Computed values

compound & symmetry & case & method & result \\
\hline
scandium indium aluminum nitride (Sc$_2$In$_3$AlN$_6$) & #156 & +3.6% (0001) biaxial strain & PET-MAD-S 1.6 (machine-learned potential) & ΔE vs. the undeformed cell 40.32 meV atom⁻¹; mean in-plane stress σ$_∥$ (positive = tensile) 14.79 GPa \\
Fe7Al & I4/mmm & - & WC & mean density of states in a window of roughly ±0.2 eV centred on E$_F$ 1.037 states/eV per atom; spin polarization near E$_F$ 4.45 %; max. atomic spin moment m$_s$ 2.282 μ_B \\